Calculated properties

| Compound | Case | Theory | Remark | E_act vs. separately adsorbed reactants [eV] |
|---|---|---|---|---|
| the reaction Si3H8* + F* → SiH3SiH2SiH2* + HF* on Si-terminated NbSi2(10-12) precovered with 16.3 F per nm² | 1.53 nm² cell | RPBE//rev-vdW-DF2 | the surface itself rearranges; the layer rearranges into a lower form than its reference; it may split as it lands; the layer rearranges into a higher form than its reference, and a lower one may exist; the layer has a lower arrangement that the search missed; may include a further rebuilding of the surface | 1.94 |
| reaction Ru(C6H6)(chd)* + O* → Ru(chd)* + cyclo[CH(O)CHCHCHCHCH]* on Ru(0001) precovered with 7.5 O per nm² | 1.59 nm² cell, chd: 1,3-cyclohexadiene | optB88-vdW//rev-vdW-DF2 | the same calculation in rev-vdW-DF2 missed its lab check on clean surfaces' barriers; the path may rise further; only an estimate, as no saddle converged | 0.86 |
| reaction Hf(N(CH3)2)3N* + H* → Hf(N(CH3)2)2N* + HN(CH3)2* on Hf/N-terminated HfN(100) | - | RPBE//rev-vdW-DF2 | a much lower path may exist | 2.28 |
| reaction Co(tmeda)Cl2* + Si* → Co(tmeda)Cl* + SiCl* on Si-terminated CoSi2(111) | tmeda: tetramethylethylenediamine | RPBE//rev-vdW-DF2 | the barrier may be too low, as DFT didn't follow the whole path; a lower minimum lies just before the saddle | 0.09 |